* a Ge dangling bond (backed by three Ge) near the interface of GeO2 on Ge(001), 1.5 Å into the Ge from interface 2, total charge 0, reaction: Ge• + NH3 → Ge-NH2 + H: r²SCAN (remark: one path at one site in one model; the bonds that change differ from those named; the released atom ends up bonded, not free; an end point may not be fully relaxed; may include a change elsewhere in the stack; only H's modes are counted; not checked against measurements) vibrational zero-point term in the forward activation barrier for ¹H -0.190 eV, zero-point energy contribution to the forward reaction barrier for deuterium -0.134 eV, ΔZPE‡_rev (H) -0.067 eV, ZPE correction to the reverse activation energy (D) -0.048 eV, zero-point energy correction to the reaction energy, with hydrogen -0.123 eV, zero-point energy correction to the reaction energy, with deuterium -0.087 eV
* O vacancy near the interface of amorphous SiO₂ on single-layer MoS₂, 4.5 Å into the amorphous SiO2 from interface 1, total charge 0, reaction: Si-Si + H2 → Si-H + H-Si: r²SCAN+rVV10 (remark: one path at one site in one model; may include a change elsewhere in the stack; only H's modes are counted; not checked against measurements) vibrational zero-point term in the forward activation barrier for ¹H 0.073 eV, zero-point energy contribution to the forward reaction barrier for deuterium 0.052 eV, ΔZPE‡_rev (H) -0.118 eV, ZPE correction to the reverse activation energy (D) -0.084 eV, zero-point energy correction to the reaction energy, with hydrogen 0.191 eV, zero-point energy correction to the reaction energy, with deuterium 0.135 eV